Relaxed structures from a DFT study of these cases:
- C on O's site with added H near the interface of amorphous HfO2 on amorphous InGa3Zn2O8
- C on O's site near the interface of amorphous HfO2 on amorphous InGa3Zn2O8

They can include metastable forms and reference structures, such as a clean host or a free molecule. Learned potentials proposed many of the starting structures, and made any amorphous part.

A periodic cell (CGa30Hf40In10O159Zn20, charge +2), relaxed in r2SCAN:
260
Lattice="11 0 0 0 11 0 0 0 25.96" pbc="T T T"
O 6.369 8.371 0.008
Ga 0.903 4.897 0.195
O 0.627 1.39 0.41
Ga 1.883 9.339 0.533
O 4.424 10.927 0.635
O 4.591 5.719 0.754
O 0.618 8.033 0.798
Zn 4.905 1.827 0.931
O 3.515 8.437 0.896
In 9.686 2.447 0.979
O 10.324 5.835 0.96
O 7.752 9.943 1.354
O 1.899 5.601 1.64
O 7.261 5.843 1.717
Zn 7.348 0.831 1.752
Zn 7.187 7.946 1.771
In 9.848 9.829 1.815
O 1.086 10.364 1.891
O 3.244 1.948 2.022
Zn 5.797 4.538 2.046
Ga 1.454 1.317 2.107
Ga 4.61 9.751 2.075
O 6.295 2.603 2.155
Zn 2.762 3.832 2.184
Ga 0.555 6.82 2.281
O 9.157 7.782 2.302
O 9.424 0.884 2.423
In 3.548 6.79 2.42
O 0.884 3.156 2.493
O 8.987 3.693 2.5
Ga 8.998 5.568 2.503
O 5.371 8.09 2.796
O 5.838 0.058 2.973
O 4.181 4.722 3.247
O 1.769 7.865 3.202
O 3.414 10.173 3.422
Zn 4.127 1.03 3.6
Zn 7.663 2.877 3.614
O 10.679 5.805 3.566
Ga 1.565 9.702 3.663
O 1.217 0.768 3.99
Ga 0.388 4.149 3.975
O 10.361 9.651 3.976
O 8.257 6.047 4.24
In 10.134 0.804 4.443
In 9.151 7.934 4.469
Ga 6.816 10.658 4.452
O 3.759 6.865 4.648
Ga 5.606 7.871 4.647
O 7.227 8.914 4.677
O 8.064 1.031 4.859
O 10.33 2.987 4.973
Ga 3.614 4.981 5.003
O 3.679 2.113 5.071
O 6.779 3.574 5.142
O 1.794 4.673 5.138
O 1.741 9.378 5.513
Ga 7.352 5.236 5.568
O 6.092 6.524 5.767
Ga 2.9 8.027 5.791
O 5.878 0.314 5.906
In 1.978 1.27 5.898
Zn 5.156 2.817 6.027
O 4.659 8.739 6.181
O 10.903 0.252 6.465
O 9.813 7.83 6.455
Zn 0.144 9.209 6.587
Ga 7.464 1.245 6.663
O 4.239 4.479 6.659
Ga 10.42 3.374 6.756
Zn 1.617 5.256 7.05
Ga 4.744 10.398 7.002
O 1.077 2.642 7.192
O 2.188 7.174 7.238
O 3.067 0.094 7.279
O 8.093 5.316 7.296
O 10.722 5.053 7.39
Zn 5.857 7.383 7.412
O 9.037 2.354 7.494
O 6.276 2.317 7.561
Ga 9.533 6.473 7.643
O 8.294 10.78 7.566
Ga 9.923 0.645 7.954
O 0.59 9.426 8.534
In 7.528 3.776 8.611
Ga 4.201 4.35 8.551
O 7.344 7.84 8.635
O 5.642 10.351 8.605
Ga 2.205 10.342 8.726
O 4.742 6.841 8.821
Ga 7.364 9.668 8.779
Zn 1.685 2.391 8.921
O 2.51 5.092 8.87
Ga 2.995 7.188 8.926
O 3.76 2.597 9.037
Zn 5.472 1.46 9.249
O 3.344 9.065 9.339
O 5.801 4.616 9.372
O 10.053 7.022 9.387
O 10.199 0.948 9.715
O 1.91 0.653 9.923
Ga 0.422 8.173 9.886
O 7.174 2.279 10.03
In 6.354 6.552 10.172
O 7.946 10.457 10.323
O 1.827 7.016 10.374
Ga 8.547 1.177 10.512
O 8.142 5.028 10.461
O 1.169 3.13 10.611
Ga 4.578 9.765 10.573
Ga 1.813 4.977 10.684
O 4.646 0.577 10.772
Ga 9.597 6.044 10.931
Zn 0.509 0.074 11.097
In 3.218 2.117 11.126
O 6.117 8.812 11.223
O 3.373 4.241 11.459
O 0.618 9.126 11.46
O 0.149 5.226 11.593
Zn 7.381 3.523 11.726
O 5.344 6.398 11.936
O 8.776 2.148 12.052
Ga 7.409 9.942 12.081
In 10.655 3.021 12.179
O 3.628 9.158 12.192
Ga 1.975 8.268 12.45
Ga 4.61 4.89 12.595
C 9.286 7.11 12.569
O 0.014 0.875 12.769
O 2.782 1.265 12.906
Zn 5.325 8.044 12.909
O 5.994 3.7 12.968
O 2.255 6.485 13.02
O 8.122 7.32 13.027
O 6.032 10.961 13.039
Zn 9.37 10.896 13.172
O 10.302 7.248 13.331
Zn 3.975 10.77 13.333
O 1.17 3.494 13.611
O 9.648 4.404 13.618
Hf 0.516 5.415 13.827
Hf 1.398 1.5 14.338
O 4.381 5.207 14.439
O 1.966 8.517 14.365
Hf 6.601 0.862 14.688
O 5.069 8.004 14.799
Zn 8.526 6.766 14.927
Hf 3.291 6.918 14.882
O 2.922 10.876 15.045
O 8.396 10.963 14.986
O 4.993 2.051 15.132
O 7.596 2.658 15.136
Hf 5.894 3.942 15.12
O 10.4 2.242 15.224
O 0.347 10.887 15.314
O 1.764 5.65 15.443
O 7.354 5.299 15.543
Hf 9.226 3.906 15.6
O 10.209 5.816 15.589
O 5.542 10.557 15.749
O 2.369 2.255 15.955
O 8.005 8.077 16.15
Hf 1.589 9.501 16.094
Hf 9.723 0.691 16.234
Hf 4.015 0.875 16.514
Hf 6.169 8.8 16.581
O 2.836 7.811 16.708
O 0.043 8.105 16.752
O 0.042 3.949 17.064
O 5.55 4.002 17.118
Hf 0.665 6.187 17.075
O 5.472 7.079 17.469
Hf 1.82 3.134 17.625
O 8.502 4.272 17.551
O 2.608 10.552 17.605
O 5.76 1.153 17.726
O 10.271 10.348 17.678
Hf 6.894 5.576 17.827
Hf 9.203 8.532 17.798
O 9.361 1.772 17.928
O 7.58 9.814 17.882
O 2.253 5.058 18.065
O 3.472 2.073 18.235
O 5.12 9.495 18.282
Hf 3.749 8.001 18.549
O 0.891 1.715 18.703
O 8.256 6.886 18.65
Hf 9.952 3.629 18.84
Hf 5.359 2.87 18.869
O 10.742 5.763 18.872
O 1.692 7.604 19.07
Hf 6.433 10.927 19.294
Hf 10.117 0.456 19.35
Hf 2.706 0.479 19.509
O 6.127 4.801 19.494
O 10.153 8.406 19.62
O 6.981 2.092 19.826
O 3.884 6.452 19.782
Hf 1.788 5.701 19.99
O 4.657 0.905 20.143
O 3.213 9.459 20.125
O 0.817 3.893 20.169
O 8.797 4.557 20.177
O 0.835 10.737 20.209
O 8.399 10.803 20.191
Hf 9.473 6.505 20.429
O 9.822 2.167 20.537
O 4.268 3.44 20.507
Hf 0.972 8.761 20.627
O 6.186 9.762 21.055
O 2.365 1.678 21.211
Hf 7.699 3.239 21.32
Hf 4.8 5.295 21.259
O 0.425 6.761 21.313
O 8.079 7.681 21.327
Hf 0.571 2.418 21.553
O 2.678 5.557 21.796
Hf 4.402 9.037 21.904
Hf 8.146 9.625 21.862
Hf 4.265 2.007 22.044
O 6.695 4.87 22.044
O 10.319 9.494 21.977
O 5.351 7.177 22.081
O 2.337 8.4 22.2
O 9.186 5.664 22.414
O 6.285 2.132 22.512
O 4.183 10.952 22.545
O 4.292 3.977 22.95
Hf 7.305 6.654 22.947
O 8.747 2.843 23.012
O 0.547 3.568 23.143
Hf 1.681 6.733 23.128
O 0.449 0.996 23.251
O 8.716 10.79 23.522
O 7.345 8.66 23.567
Hf 10.708 10.19 23.776
Hf 9.667 4.444 23.938
O 0.355 8.217 23.984
O 4.343 8.921 24.031
O 3.228 1.746 24.088
Hf 7.167 2.168 24.399
O 3.167 6.34 24.439
O 0.36 5.817 24.543
O 5.872 5.929 24.498
O 6.111 0.305 24.637
Hf 3.96 10.864 24.569
Hf 1.316 2.205 24.682
O 8.594 6.404 24.704
Hf 4.205 4.468 24.827
O 1.952 10.325 24.96
O 8.145 3.824 25.22
Hf 7.541 9.979 25.184
Hf 4.724 7.449 25.347
O 5.513 3.001 25.408
Hf 10.223 7.386 25.416
O 10.755 3.521 25.525
O 9.651 9.424 25.533
O 2.402 3.822 25.603
Zn 7.26 5.418 25.826
O 8.227 1.183 25.881

A periodic cell (CGa30Hf40In10O159Zn20), relaxed in r2SCAN:
260
Lattice="11 0 0 0 11 0 0 0 25.96" pbc="T T T"
Ga 0.905 4.844 0.197
O 0.665 1.321 0.352
Ga 1.849 9.347 0.556
O 4.319 10.988 0.647
O 4.549 5.745 0.722
O 0.618 8.002 0.779
O 10.305 5.827 0.936
O 3.498 8.465 0.908
Zn 4.793 1.887 1
In 9.749 2.453 1.082
O 7.718 9.973 1.321
Zn 7.304 0.863 1.727
O 1.863 5.503 1.68
O 7.197 5.872 1.718
Zn 7.105 7.98 1.803
In 9.798 9.833 1.843
O 1.034 10.353 1.922
Ga 1.406 1.29 2.124
O 6.254 2.613 2.13
Zn 5.755 4.569 2.147
Ga 4.526 9.781 2.101
O 3.165 2.02 2.164
Ga 0.526 6.767 2.265
O 9.07 7.79 2.33
O 0.592 3.031 2.353
O 9.349 0.882 2.47
O 8.905 3.732 2.543
In 3.487 6.78 2.463
Ga 8.902 5.617 2.553
Zn 2.651 3.834 2.689
O 5.254 8.086 2.869
O 5.777 0.06 2.986
O 1.711 7.869 3.144
O 4.241 4.915 3.363
O 10.597 5.796 3.549
O 3.336 10.176 3.456
Zn 4.053 1.006 3.712
Zn 7.599 2.843 3.651
Ga 1.499 9.671 3.736
Ga 0.16 4.062 3.865
O 10.3 9.666 3.988
O 1.16 0.764 4.053
O 8.176 6.071 4.301
In 10.07 0.808 4.53
O 1.892 4.273 4.526
In 9.076 7.962 4.505
Ga 6.752 10.672 4.485
Ga 5.469 7.896 4.734
O 7.12 8.907 4.683
O 7.992 1.038 4.921
O 3.467 6.922 4.854
O 10.214 2.982 5.011
O 6.548 3.632 5.003
Ga 3.436 5.08 5.14
O 3.657 2.004 5.237
Ga 7.219 5.202 5.578
O 1.611 9.331 5.59
O 5.892 6.449 5.744
O 5.846 0.266 5.964
In 1.883 1.287 6.01
Zn 5.036 2.961 6.112
Ga 2.764 8.046 6.118
O 4.572 8.711 6.328
O 9.771 7.907 6.451
O 10.806 0.354 6.58
Zn 0.007 9.348 6.7
Ga 7.4 1.192 6.782
Ga 10.387 3.455 6.786
O 4.011 4.567 6.812
Ga 4.721 10.405 7.098
O 10.55 5.212 7.209
O 1.02 2.716 7.263
O 7.958 5.161 7.284
O 3.011 0.04 7.374
O 6.24 2.416 7.506
O 9.045 2.357 7.532
Zn 5.67 7.219 7.461
Ga 9.108 6.624 7.614
O 2.058 7.455 7.71
O 8.282 10.764 7.681
O 7.446 7.676 8.132
Ga 9.832 0.703 8.194
Zn 0.921 5.913 8.239
O 5.734 10.374 8.61
Ga 4.16 4.68 8.722
Ga 7.421 9.428 8.737
O 0.398 9.777 8.662
In 7.661 3.626 8.803
O 4.562 6.716 8.941
Ga 2.174 10.349 8.87
Zn 1.724 2.651 8.967
O 3.685 2.899 9.135
Zn 5.362 1.705 9.179
O 10.195 6.898 9.222
Ga 2.868 7.426 9.448
O 5.902 4.599 9.466
O 2.377 5.492 9.551
O 3.425 9.222 9.609
O 7.205 1.827 9.759
O 1.878 0.782 9.932
O 9.855 1.012 10.034
Ga 10.722 8.642 9.987
O 8.926 9.26 10.037
O 9.048 4.183 10.341
In 6.286 6.51 10.31
O 6.394 8.814 10.43
O 1.357 7.834 10.626
Ga 4.887 9.97 10.579
O 1.155 3.164 10.719
O 4.754 0.782 10.759
Ga 9.54 5.955 10.771
Ga 8.215 1.158 11.029
Zn 0.419 0.367 11.066
In 3.173 1.999 11.235
Ga 1.856 4.854 11.308
Ga 7.875 9.094 11.534
O 0.053 5.354 11.682
O 3.46 3.998 11.769
C 7.937 6.449 11.758
In 10.284 3.149 11.88
O 10.987 9.552 11.863
O 4.883 6.577 11.956
O 7.622 10.771 12.174
O 4.667 9.515 12.38
Ga 1.12 8.045 12.5
O 8.234 2.199 12.555
Zn 7.812 4.655 12.649
Ga 4.719 4.915 12.633
O 10.854 1.257 12.683
O 7.768 7.65 12.7
O 2.609 0.951 12.945
O 2.103 6.315 12.86
Zn 5.617 8.001 13.042
O 6.15 3.89 13.14
O 1.085 3.616 13.348
Zn 10.233 10.504 13.391
O 10.629 7.37 13.458
Zn 3.416 10.281 13.531
O 9.479 4.343 13.695
Hf 0.295 5.438 13.842
Hf 7.225 0.981 14.002
O 2.116 8.657 14.016
Hf 1.302 1.836 14.197
O 4.28 5.163 14.498
Zn 9.143 7.394 14.602
O 8.739 10.748 14.591
Hf 3.192 6.901 14.657
O 5.432 1.896 14.847
O 5.023 7.865 14.872
O 0.408 10.924 15.109
Hf 5.688 3.901 15.18
O 6.125 10.512 15.244
O 10.614 2.37 15.332
O 1.693 5.679 15.339
O 8.059 2.149 15.418
O 3.168 10.615 15.448
O 2.536 2.508 15.624
O 7.295 4.988 15.634
O 10.151 5.803 15.65
Hf 9.221 3.936 15.793
O 8.069 7.985 15.991
Hf 9.655 0.82 16.063
Hf 1.536 9.501 16.121
Hf 4.7 0.618 16.283
Hf 6.2 8.757 16.356
O 2.711 7.706 16.543
O 10.991 8.073 16.668
O 0.133 3.989 17.102
Hf 0.748 6.192 17.06
O 5.38 3.946 17.167
Hf 1.984 3.063 17.394
O 5.535 7.166 17.549
O 10.078 10.36 17.472
O 4.831 9.759 17.584
O 6.097 1.149 17.686
O 8.535 4.262 17.684
Hf 6.884 5.539 17.803
Hf 9.156 8.472 17.753
O 3.6 1.797 17.932
O 9.502 1.826 17.875
O 7.447 9.589 17.945
O 2.157 10.06 17.88
O 2.329 4.966 18.011
Hf 3.698 8.082 18.38
O 1.065 1.646 18.529
O 8.276 6.811 18.625
Hf 5.37 2.772 18.863
Hf 10.109 3.613 18.891
O 10.809 5.744 18.881
O 1.709 7.536 18.987
Hf 10.238 0.428 19.19
Hf 2.773 0.42 19.347
Hf 6.602 10.976 19.309
O 6.201 4.699 19.484
O 10.175 8.408 19.533
O 3.904 6.473 19.685
O 7.044 2.061 19.849
Hf 1.847 5.652 19.929
O 4.748 0.903 20.017
O 3.435 9.42 20.027
O 8.522 10.787 20.115
O 0.882 3.847 20.202
O 0.879 10.734 20.197
O 8.927 4.502 20.254
O 9.974 2.065 20.446
O 4.243 3.425 20.44
Hf 9.507 6.474 20.424
Hf 0.977 8.743 20.536
O 6.259 9.76 20.969
O 2.438 1.582 21.097
Hf 4.793 5.319 21.189
Hf 7.663 3.289 21.316
O 0.45 6.755 21.265
O 8.121 7.675 21.301
Hf 0.644 2.303 21.524
O 2.713 5.577 21.75
Hf 8.224 9.614 21.824
Hf 4.456 9.034 21.857
O 10.366 9.441 21.947
Hf 4.263 2.002 22.026
O 6.677 4.904 22.02
O 5.369 7.179 22.015
O 2.36 8.414 22.098
O 9.185 5.695 22.438
O 6.271 2.141 22.506
O 4.269 10.948 22.513
O 4.287 3.973 22.911
Hf 7.306 6.674 22.949
O 8.739 2.829 22.956
O 0.514 3.495 23.1
Hf 1.693 6.751 23.088
O 0.504 0.935 23.206
O 7.317 8.693 23.501
O 8.769 10.754 23.495
Hf 10.758 10.15 23.767
Hf 9.681 4.405 23.898
O 3.208 1.701 24.006
O 0.389 8.19 23.958
O 4.339 8.911 24.004
Hf 7.136 2.195 24.416
O 3.164 6.366 24.395
O 0.367 5.782 24.505
O 5.857 5.963 24.47
Hf 3.964 10.843 24.553
O 6.114 0.293 24.662
Hf 1.308 2.191 24.658
O 8.556 6.487 24.712
Hf 4.193 4.486 24.804
O 1.951 10.267 24.937
O 8.076 3.898 25.107
Hf 7.56 9.973 25.157
O 5.455 2.987 25.396
Hf 10.243 7.351 25.395
Hf 4.698 7.453 25.372
O 10.719 3.49 25.514
O 2.374 3.824 25.466
O 9.667 9.404 25.523
Zn 7.243 5.467 25.829
O 8.243 1.244 25.869
O 6.358 8.383 25.952

A periodic cell (CGa30Hf40In10O159Zn20, charge -2), relaxed in r2SCAN:
260
Lattice="11 0 0 0 11 0 0 0 25.96" pbc="T T T"
O 6.313 8.405 0.005
Ga 0.909 4.838 0.17
O 0.689 1.331 0.372
Ga 1.838 9.358 0.554
O 4.314 10.982 0.65
O 4.543 5.745 0.733
O 0.537 8.071 0.822
O 10.312 5.824 0.911
O 3.471 8.458 0.906
Zn 4.81 1.875 1.004
In 9.785 2.45 1.101
O 7.737 9.973 1.297
Zn 7.331 0.859 1.716
O 1.86 5.509 1.653
O 7.193 5.854 1.706
Zn 7.096 7.976 1.79
In 9.818 9.807 1.819
O 1.064 10.367 1.931
Ga 1.428 1.289 2.146
O 6.267 2.602 2.13
Zn 5.756 4.555 2.136
Ga 4.528 9.773 2.098
O 3.183 2.022 2.171
Ga 0.525 6.761 2.251
O 9.037 7.768 2.326
O 0.607 3.035 2.37
O 9.371 0.863 2.461
O 8.902 3.724 2.541
In 3.49 6.767 2.473
Ga 8.888 5.61 2.56
Zn 2.653 3.835 2.692
O 5.253 8.076 2.862
O 5.785 0.05 2.969
O 1.719 7.854 3.131
O 4.25 4.9 3.362
O 10.592 5.791 3.531
O 3.35 10.164 3.464
Zn 4.064 0.994 3.729
Zn 7.604 2.828 3.664
Ga 1.508 9.657 3.735
Ga 0.167 4.066 3.89
O 10.313 9.644 3.952
O 1.174 0.755 4.058
O 8.166 6.051 4.302
In 10.076 0.786 4.527
O 1.902 4.3 4.518
In 9.065 7.953 4.49
Ga 6.75 10.666 4.479
Ga 5.47 7.882 4.737
O 7.115 8.898 4.659
O 3.479 6.911 4.844
O 7.994 1.025 4.904
O 10.235 2.957 5.01
O 6.545 3.62 5.008
O 3.644 2.019 5.229
Ga 3.462 5.067 5.152
Ga 7.219 5.186 5.597
O 1.612 9.294 5.576
O 5.885 6.431 5.745
O 5.831 0.268 5.941
In 1.882 1.277 6.026
Zn 5.04 2.932 6.137
Ga 2.775 8.026 6.124
O 4.58 8.701 6.32
O 9.774 7.894 6.411
O 10.812 0.327 6.549
Zn 0.017 9.317 6.702
Ga 7.413 1.166 6.795
Ga 10.38 3.427 6.801
O 4.013 4.538 6.821
O 10.567 5.195 7.12
Ga 4.731 10.392 7.101
O 3.01 0.015 7.348
O 1.012 2.681 7.298
O 7.959 5.153 7.297
O 9.036 2.312 7.498
O 6.248 2.389 7.518
Zn 5.667 7.214 7.473
Ga 9.089 6.641 7.595
O 2.075 7.409 7.694
O 8.285 10.731 7.663
O 7.433 7.713 8.087
Ga 9.842 0.656 8.181
Zn 0.915 5.881 8.212
O 0.415 9.761 8.627
O 5.737 10.431 8.605
In 7.662 3.578 8.832
Ga 4.163 4.643 8.752
Ga 7.43 9.432 8.834
O 4.546 6.667 8.932
Ga 2.182 10.319 8.857
Zn 1.714 2.631 9.01
O 10.266 6.888 9.11
Zn 5.4 1.597 9.197
O 3.703 2.85 9.15
O 5.906 4.561 9.487
Ga 2.845 7.389 9.464
O 3.454 9.184 9.531
O 2.355 5.449 9.569
O 7.254 1.736 9.745
O 1.947 0.746 9.939
O 9.925 0.971 10.001
Ga 10.69 8.652 9.972
O 8.924 9.251 10.021
O 9.25 4.035 10.15
In 6.297 6.517 10.283
O 6.371 8.857 10.463
Ga 9.576 5.834 10.573
O 1.341 7.841 10.618
Ga 4.844 9.931 10.626
O 4.811 0.756 10.848
O 1.177 3.104 10.775
Ga 8.264 0.984 10.979
Zn 0.493 0.406 11.098
In 3.221 2.003 11.247
Ga 1.818 4.809 11.359
C 8.11 6.657 11.438
O 0.019 5.357 11.666
Ga 7.905 8.641 11.659
O 3.477 4.011 11.806
O 0.006 9.569 11.825
In 10.177 3.144 11.918
O 4.912 6.626 11.938
O 7.948 10.573 12.145
O 4.383 9.42 12.344
O 8.201 2.054 12.524
Ga 1.056 8.076 12.515
Ga 4.742 4.977 12.621
O 10.806 1.242 12.698
Zn 7.815 5.258 12.772
O 2.046 6.359 12.871
O 2.572 0.994 12.953
Zn 9.812 10.531 13.041
Zn 5.537 8.092 13.117
O 6.297 4.149 13.159
O 1.01 3.663 13.342
O 10.56 7.422 13.518
O 7.371 8.431 13.515
Zn 3.293 10.296 13.557
O 9.375 4.411 13.667
Hf 0.21 5.497 13.847
Hf 7.267 0.962 14.005
O 2.008 8.669 14.099
Hf 1.248 1.872 14.19
Zn 8.87 7.641 14.384
O 4.259 5.171 14.488
Hf 3.13 6.903 14.671
O 8.78 10.753 14.668
O 5.431 1.931 14.771
O 4.879 7.901 14.964
Hf 5.694 3.925 15.143
O 0.504 0.079 15.27
O 10.557 2.456 15.288
O 1.667 5.644 15.33
O 6.119 10.546 15.254
O 8.038 2.152 15.414
O 3.196 10.582 15.488
O 2.522 2.511 15.614
O 7.286 5.018 15.671
O 10.179 5.75 15.691
Hf 9.179 3.967 15.786
Hf 9.716 0.838 16.063
O 8.066 7.811 16.137
Hf 1.492 9.52 16.133
Hf 4.71 0.641 16.24
Hf 6.241 8.749 16.278
O 2.658 7.65 16.589
O 10.998 8.063 16.709
Hf 0.752 6.177 17.044
O 5.391 3.968 17.145
O 0.158 3.946 17.156
Hf 2.001 3.053 17.395
O 10.12 10.341 17.477
O 5.553 7.199 17.557
O 4.896 9.778 17.611
O 6.11 1.181 17.654
O 8.544 4.266 17.71
Hf 6.904 5.585 17.783
Hf 9.169 8.451 17.753
O 3.62 1.797 17.924
O 9.521 1.81 17.893
O 7.487 9.621 17.893
O 2.211 9.999 17.905
O 2.35 4.954 18.023
Hf 3.715 8.109 18.349
O 1.103 1.61 18.538
O 8.284 6.807 18.705
Hf 5.389 2.786 18.829
Hf 10.115 3.604 18.895
O 10.828 5.742 18.902
O 1.73 7.542 19.038
Hf 10.244 0.402 19.189
Hf 6.592 10.953 19.238
Hf 2.796 0.402 19.326
O 6.222 4.705 19.474
O 10.185 8.401 19.563
O 3.927 6.477 19.671
O 7.052 2.066 19.831
Hf 1.862 5.651 19.917
O 4.765 0.902 20.002
O 3.462 9.421 20.046
O 8.511 10.778 20.095
O 0.904 3.832 20.216
O 0.892 10.731 20.214
O 8.97 4.497 20.311
O 9.997 2.043 20.442
O 4.267 3.422 20.431
Hf 9.518 6.479 20.44
Hf 0.988 8.739 20.538
O 6.257 9.741 20.918
O 2.472 1.551 21.101
Hf 4.809 5.327 21.153
Hf 7.649 3.293 21.292
O 0.455 6.748 21.294
O 8.135 7.678 21.339
Hf 0.676 2.267 21.494
O 2.735 5.583 21.742
Hf 4.477 9.035 21.844
Hf 8.201 9.626 21.803
Hf 4.29 1.993 22.002
O 6.684 4.916 22.018
O 5.367 7.175 22.015
O 10.35 9.44 21.955
O 2.37 8.42 22.107
O 6.288 2.138 22.511
O 9.178 5.721 22.519
O 4.322 10.945 22.522
O 8.759 2.789 22.912
O 4.295 3.956 22.904
Hf 7.288 6.692 22.97
O 0.552 3.46 23.084
Hf 1.704 6.758 23.072
O 0.504 0.924 23.209
O 7.212 8.742 23.461
O 8.747 10.753 23.486
Hf 9.739 4.328 23.827
Hf 10.745 10.146 23.758
O 3.226 1.689 24.005
O 0.418 8.198 23.973
O 4.311 8.902 24.012
Hf 7.152 2.212 24.412
O 3.153 6.347 24.405
O 0.357 5.774 24.482
O 5.837 5.962 24.475
Hf 3.98 10.836 24.554
O 6.128 0.311 24.694
Hf 1.332 2.159 24.659
Hf 4.2 4.478 24.785
O 8.465 6.704 24.772
O 1.954 10.291 24.943
O 8.083 3.967 25.007
Hf 7.551 9.951 25.134
O 5.475 2.998 25.404
Hf 10.241 7.342 25.378
Hf 4.67 7.446 25.379
O 10.725 3.475 25.502
O 2.378 3.813 25.453
O 9.663 9.421 25.497
Zn 7.266 5.497 25.811
O 8.269 1.31 25.875
